1. NdTbO₃ [P3m1]: r2SCAN meta-GGA (remark: 4f levels left out) calculated minimum direct band gap 4.92 eV
2. Rb₂ZrBr₆ [Fm3̄m]: HSE06 hybrid DFT calculated minimum direct band gap 3.76 eV
3. Cu₂ZnGa₂Te₅ [C2]: HSE06 hybrid DFT calculated minimum direct band gap 1.36 eV
4. Ge₂TeO₆ [P3̄1m]: r2SCAN meta-GGA calculated minimum direct band gap 2.54 eV